DFT results

compound; symmetry; system; method; remark; calculated VBM–CBM gap [eV]
hafnium zirconate; Cmmm, No. 65; -0.8% uniaxial strain along [001]; WC; -; 3.62
MnFe2; Cmmm, No. 65; +0.5% biaxial strain in the (001) plane; DFT-LDA; -; 0.00
HgSiNP; P-6m2; -; rev-vdW-DF2; -; 0.00
HgAlInS2Se2; C2; -; HSE06@PBE; -; 2.07
Cd3SeTe2; Imm2; at 4 GPa; DFT (PBE); -; 0.80
Hf3ZrCN3; R3m, No. 160; -0.5% uniaxial strain along [0001]; DFT (PBEsol); -; 0.00
Fe2Ta4S5Se5; Cm, No. 8; no spin; DFT-LDA; -; 0.00
MgCdHg3ZnTe6; P1, No. 1; +2.4% uniaxial strain along [010]; DFT-LDA; doubtful: the gap is so narrow that the bands may be crossed or inverted; 0.09
Al2PSb; R3m, No. 160; -0.5% biaxial strain in the (10-10) plane; DFT (PBEsol); -; 0.34
MgMn3Te4; P-4m2; -; HSE06 hybrid DFT; -; 2.83
mercury difluoride; P42/mnm, No. 136; -; HSE06@PBE; -; 3.20
PbCaO2; Pmma, No. 51; -; revPBE; -; 1.03